Computed values

Ir-doped stepped Rh(211) (one dopant atom on the Rh site 2.2 Å below the surface)
functional: rev-vdW-DF2
perpendicular height of iridium measured from the outermost atoms of the clean surface: -2.22 Å
Ir displacement from the ideal lattice site: 0.02 Å
minimum Ir–Rh interatomic distance: 2.60 Å
net Bader charge of Ir: -0.07 e
maximum relaxation distance of any host atom: 0.01 Å